Simulation summary

r2SCAN run on Zr2PtSi2 (P4/mbm), Au(Pt), 1 in 6 finished: unit-cell edge length a = 6.432 Å, c-axis lattice parameter = 4.084 Å, average nearest-neighbor distance at the 4-coordinate dopant site = 2.580 Å, volumetric strain based on volume per atom = 0.487 %
HSE06 run on BaMg5Pt2 (Immm), (100) slab, 10.8 Å film finished: WF = 3.25 eV
SCAN+rVV10 run on FePt2Ga (I4/mmm), (100) slab, 5.8 Å film finished: net magnetic moment μ = 0.84 μB per atom
v2-sregTM run on CrRh (P4/mmm), (110) slab, 11.1 Å film finished: net magnetic moment μ = 1.45 μB per atom
r2SCAN run on ScAsSe (Pnma), (001) surface, 18.1 Å film finished: ionisation energy = 5.05 eV
MACE-MPA-0 (machine-learned potential) run on Ni6InSn (P-6m2) finished: formation energy from the elements = -0.13 eV/atom
PBEsol run on LaTa2Ir2 (I4/mmm), Co(Ir), 1 in 10 finished: electronic DOS in a window of about ±0.4 eV centered on the Fermi energy = 0.631 states/eV per atom
r²SCAN+SOC run on Y2PtAg (P4/mmm), Ag(Pt) (q = 0), 32-atom cell finished: electronic DOS in a window of about ±0.4 eV centered on the Fermi energy = 0.630 states/eV per atom
LAK run on Rh2PtAl (I-4m2) finished: electronic DOS in a window of about ±0.4 eV centered on the Fermi energy = 0.963 states/eV per atom
PBEsol run on HfIr8 (I4/mmm), (110) surface, 11.6 Å film finished: WF = 5.36 eV
optPBE-vdW run on chalcopyrite AgAlS2 (I-42d), Pb substituting for Ag, 1 in 8 (remark: doubtful: it includes the strain energy of another functional's geometry) finished: substitutional energy = 1.65 eV
r²SCAN+rVV10 run on α-osmium tetraphosphide (P21/c), Li(i) (q = 0), 30-atom cell, P-rich finished: formation enthalpy = 1.28 eV
HISS run on ZrGa2Al (I-4m2), (100) surface, 5.8 Å film finished: electronic DOS in a window of about ±0.2 eV centered on the Fermi energy = 0.571 states/eV per atom
HSE06 run on SnSi6 (C2/m), V(Sn) (q = 0), 42-atom cell, Sn-rich (remark: doubtful: it includes the strain energy of another functional's geometry) finished: formation enthalpy = 3.33 eV
EAM (force field) run on PtPd3Ag2 (P21/m), (100) surface, 7.9 Å film finished: surface energy σ = 1.71 J m⁻²
MACE-MPA-0 (machine-learned potential) run on Y8As4P3S (R-3m), C(P), 1 in 6 finished: substitutional energy = 3.41 eV
PET-MAD-S 1.6 (machine-learned potential) run on AgAu5Sn4Sb4 (P-1) finished: Debye temperature from elastic constants = 167.7 K
optB88-vdW run on TlAsTe2 (R3m), (11-20) surface, 4.2 Å film finished: calculated bandgap = 1.12 eV [observed: bulk TlAsTe2 (amorphous): optical gap 0.62 eV (300 K)]
PBEsol run on HgZn4SeTe4 (Cm), (010) slab, 8.6 Å film finished: electron affinity = 3.71 eV
HSE12s run on Ti2In5, film, in (100) orientation,, about 10 Å thick, with Ga for the outermost In finished: net magnetic moment μ = 0.36 μB per atom
LDA run on Pb6Sn6S8Te3Se (Cm) (remark: doubtful: it includes the strain energy of another functional's geometry) finished: energy relative to the composition-weighted average of Pb3Sn3S4Se2 and Pb3Sn3S4Te2 in their P3m1 forms = 3.423 meV/atom
r2SCAN run on delta-tungsten mononitride, Ti(W), 1 in 18 finished: unit-cell edge length a = 2.856 Å, c-axis lattice parameter = 2.871 Å, average nearest-neighbor distance at the 6-coordinate dopant site = 2.169 Å, volumetric strain based on volume per atom = -0.442 %
PBEsol run on FeCoB2 (Amm2), Ni substituting for Co, under +2% of biaxial strain in the (100) plane (on the ordered crystal's own axes), 25% Ni finished: electronic DOS in a window of about ±0.4 eV centered on the Fermi energy = 0.603 states/eV per atom, spin polarization near EF = -18.52 %, total magnetization of the cell = 3.217 μB, largest on-site spin moment = 0.968 μB
LDA run on Sc6SiS5 (C2/m), Ge substituting for Si, 1 in 4 (remark: doubtful: it includes the strain energy of another functional's geometry) finished: substitutional energy = -0.24 eV
PBEsol run on Ca2Cu4SiGe (P-3m1), Pd(Cu) (next to 3 Cu and 3 Si), 1 in 16 finished: electronic DOS in a window of about ±0.4 eV centered on the Fermi energy = 0.386 states/eV per atom
TPSS run on BaHBr2 (P2/m), neutral O interstitial, 32-atom cell, from the pure elements (remark: doubtful: it includes the strain energy of another functional's geometry) finished: formation enthalpy = -2.36 eV
HSE06 run on Ca4MgGa3 (P4/mmm), Ge(Ga) (site 1 of 3), 1 in 12 finished: electronic DOS in a window of about ±0.4 eV centered on the Fermi energy = 0.373 states/eV per atom
r2SCAN run on Ni3Pd3InSn (Pm) finished: formation energy from the elements = -0.25 eV/atom
MS1 run on CsH6AsC2Se2 (C2/c), neutral As vacancy, 48-atom cell finished: calculated widest DOS gap near the Fermi level EF = 1.165 eV, calculated E_gap (HOMO-LUMO) = 1.165 eV
PET-MAD-S 1.6 (machine-learned potential) run on ScPtIn2 (Cmcm), (001) slab, 11.4 Å film finished: surface energy σ = 1.18 J m⁻²
HSE12s run on VMo6 (R-3m), (10-11) surface, 11.2 Å film finished: electronic DOS in a window of about ±0.2 eV centered on the Fermi energy = 0.496 states/eV per atom
HSE06 run on La3RhAu (Cmcm), (100) slab, 8.2 Å film (remark: doubtful: it includes the strain energy of another functional's geometry) finished: surface energy σ = 0.89 J m⁻²